crystal & symmetry & theory & result \\
\hline
Sc3IrZn & Cmcm & r²SCAN & average net Bader charge per Sc atom 1.33 e; average net Bader charge per Ir atom -2.81 e; average net Bader charge per Zn atom -1.18 e \\
Ba2Au3SnSb4 & P-4m2 & r²SCAN+rVV10 & average net Bader charge per Ba atom 1.34 e; average net Bader charge per Au atom -0.74 e; average net Bader charge per Sn atom 0.06 e; average net Bader charge per Sb atom -0.13 e \\
NaAgCd2Cl6 & C2/c & r²SCAN+rVV10 & average net Bader charge per Na atom 0.88 e; average net Bader charge per Ag atom 0.64 e; average net Bader charge per Cd atom 1.18 e; average net Bader charge per Cl atom -0.65 e \\
Li5Fe5Ti2O12 & C2 & r²SCAN+U & average net Bader charge per Li atom 0.90 e; average net Bader charge per Fe atom 1.52 e; average net Bader charge per Ti atom 2.34 e; average net Bader charge per O atom -1.40 e \\
Cu2AuF6 & C2/c & r²SCAN+U & average net Bader charge per Cu atom 1.39 e; average net Bader charge per Au atom 1.25 e; average net Bader charge per F atom -0.67 e \\
TaNbPt & Fmm2 & r²SCAN & average net Bader charge per Ta atom 0.52 e; average net Bader charge per Nb atom 0.61 e; average net Bader charge per Pt atom -1.12 e \\
TmCu4Ag & F-43m & r²SCAN & average net Bader charge per Tm atom 1.61 e; average net Bader charge per Cu atom -0.30 e; average net Bader charge per Ag atom -0.41 e \\
Sr3BiV3O12 & C2/m & r²SCAN & average net Bader charge per Sr atom 1.66 e; average net Bader charge per Bi atom 2.08 e; average net Bader charge per V atom 2.24 e; average net Bader charge per O atom -1.15 e \\
BaTi8O16 & P-1 & r²SCAN+U & average net Bader charge per Ba atom 1.73 e; average net Bader charge per Ti atom 2.31 e; average net Bader charge per O atom -1.26 e \\
hollandite KRu4O8 & - & r²SCAN & average net Bader charge per K atom 0.88 e; average net Bader charge per Ru atom 1.77 e; average net Bader charge per O atom -1.00 e \\
Na3FePd2O6 & P-1 & r²SCAN+U & average net Bader charge per Na atom 0.87 e; average net Bader charge per Fe atom 1.88 e; average net Bader charge per Pd atom 1.19 e; average net Bader charge per O atom -1.14 e \\
Ca2Ru2B2C & C2/m & r²SCAN & average net Bader charge per Ca atom 1.42 e; average net Bader charge per Ru atom -0.27 e; average net Bader charge per B atom -0.59 e; average net Bader charge per C atom -1.12 e \\
Ca2Au3Ge & Pmm2 & r²SCAN & average net Bader charge per Ca atom 1.45 e; average net Bader charge per Au atom -0.88 e; average net Bader charge per Ge atom -0.26 e \\
La4Ir2F & Fd-3m & r²SCAN & average net Bader charge per La atom 1.26 e; average net Bader charge per Ir atom -2.04 e; average net Bader charge per F atom -0.93 e \\
Zr6NiBi2 & P-62m & r²SCAN & average net Bader charge per Zr atom 0.93 e; average net Bader charge per Ni atom -2.18 e; average net Bader charge per Bi atom -1.70 e \\
Sc4Pt2In5 & P2/m & r²SCAN & average net Bader charge per Sc atom 1.55 e; average net Bader charge per Pt atom -1.76 e; average net Bader charge per In atom -0.53 e \\